Simulation summary

| crystal | space group | system | experiment | theory | remark | result |
|---|---|---|---|---|---|---|
| Nb2Co3Al3 | P4mm | +2.25% uniaxial strain along [110], other dimensions held | - | DFT (PBEsol) | - | average DOS within approximately ±0.2 eV of the Fermi level 0.717 states/eV per atom; energy relative to the unstrained structure 6.228 meV per atom; σ (uniaxial, tension positive) 6.776 GPa |
| Cs2In2Bi2S | I4/mmm | - | - | r2SCAN meta-GGA | - | average DOS within approximately ±0.2 eV of the Fermi level 0.447 states/eV per atom |
| orthorhombic IrCuZn₆ | Pmm2 | - | - | r²SCAN+rVV10 | - | average DOS within approximately ±0.2 eV of the Fermi level 0.277 states/eV per atom |
| tetragonal Ru₅Pt₄ | I4/mmm | +3% uniaxial strain along [110] | - | LDA (VWN) | - | average DOS within approximately ±0.2 eV of the Fermi level 0.910 states/eV per atom |
| Hf4Mn | Ibam | -0.5% biaxial strain in the (001) plane | - | r2SCAN meta-GGA | - | average DOS within approximately ±0.2 eV of the Fermi level 0.988 states/eV per atom; spin polarisation of the electronic states near the Fermi level -6.59 %; largest on-site spin moment 1.756 μ_B |
| tetragonal Hf₂VIn | P4/mmm | +0.5% biaxial strain in the (001) plane | - | r2SCAN meta-GGA | - | average DOS within approximately ±0.2 eV of the Fermi level 0.990 states/eV per atom; mean Fermi velocity ⟨vF⟩ 2.972 10⁵ m/s; energy relative to the unstrained structure 0.420 meV per atom; average of the two in-plane principal stresses (tension taken as positive) 0.655 GPa |
| hexagonal Y₃MnAl₃Ga₂ | P-62m | on the lattice of Y3MnAl3Si2 | - | DFT (PBEsol) | - | average DOS within approximately ±0.2 eV of the Fermi level 0.530 states/eV per atom; spin polarisation of the electronic states near the Fermi level -45.21 %; largest on-site spin moment 2.539 μ_B |
| tetragonal Ni₅GaAs | P4/mmm | on the lattice of Ni5MgAs | - | DFT (PBEsol) | - | average DOS within approximately ±0.2 eV of the Fermi level 0.258 states/eV per atom |
| hexagonal ZnAl₂B₆ | P6/mmm | - | - | DFT (PBEsol) | - | average DOS within approximately ±0.2 eV of the Fermi level 0.104 states/eV per atom |
| orthorhombic Pt₂Fe₅Pd | Imm2 | - | - | DFT (PBEsol) | - | average DOS within approximately ±0.2 eV of the Fermi level 1.016 states/eV per atom; spin polarisation of the electronic states near the Fermi level -65.85 %; largest on-site spin moment 2.792 μ_B |
| D022 VPt₃ | - | -2% uniaxial strain along [001] | unstrained VPt3 (phase not stated): ordered moment 1 μB (for V, 1.7 K, atomically ordered) | r2SCAN meta-GGA | - | average DOS within approximately ±0.2 eV of the Fermi level 0.793 states/eV per atom; mean Fermi velocity ⟨vF⟩ 3.764 10⁵ m/s; spin polarisation of the electronic states near the Fermi level 46.41 %; largest on-site spin moment 1.284 μ_B; energy relative to the unstrained structure 4.873 meV per atom; σ (uniaxial, tension positive) -4.983 GPa |
| hexagonal CaAuSb | P6₃mc | +2.4% biaxial strain in the (10-10) plane, other dimensions held | - | r²SCAN-L | doubtful: the average over energy may be far from the value at the Fermi level itself, and can even change the other way | average DOS within approximately ±0.2 eV of the Fermi level 0.039 states/eV per atom |
| tetragonal Nb₃Si₂ | P4/mbm | - | - | r2SCAN meta-GGA | - | average DOS within approximately ±0.2 eV of the Fermi level 0.639 states/eV per atom |
| tetragonal YbCo₂Ga₂ | I4/mmm | - | - | r²SCAN+rVV10 | doubtful: the average over energy may be far from the value at the Fermi level itself, and can even change the other way | average DOS within approximately ±0.2 eV of the Fermi level 1.728 states/eV per atom |
| orthorhombic TaNbPd₄ | Cmmm | +2% biaxial strain in the (001) plane | - | DFT (PBEsol) | - | average DOS within approximately ±0.2 eV of the Fermi level 0.645 states/eV per atom; energy relative to the unstrained structure 16.30 meV per atom; average of the two in-plane principal stresses (tension taken as positive) 8.007 GPa |
| tetragonal ZrVNbSb | I4/mmm | - | - | DFT (PBEsol) | - | average DOS within approximately ±0.2 eV of the Fermi level 0.844 states/eV per atom; isotropic shear modulus μ (Hill approximation) 47.53 GPa; isotropic Young's modulus in the Voigt–Reuss–Hill (VRH) scheme 128.2 GPa; elastic modulus C11 237.9 GPa; elastic modulus C12 92.15 GPa; elastic modulus C13 91.33 GPa |